Calculated properties

We ran DFT-HSE06 on Sc$_{3}$NiC$_{4}$ (space group Immm) (remark: doubtful: it includes the strain energy of another functional's geometry) and found that its formation energy is -0.53 eV atom⁻¹. We ran DFT (LDA) on Ca$_{6}$PdAu$_{5}$ (space group Cmmm) (remark: doubtful: it includes the strain energy of another functional's geometry) and found that its formation energy is -0.76 eV atom⁻¹. When Sc$_{6}$Co$_{3}$As$_{2}$P (space group C2) is calculated with DFT-HSE06, the formation energy is -0.82 eV atom⁻¹. When BaHfAs$_{2}$O$_{8}$ (space group P-3) is calculated with DFT-PBEsol, the formation energy is -2.28 eV atom⁻¹.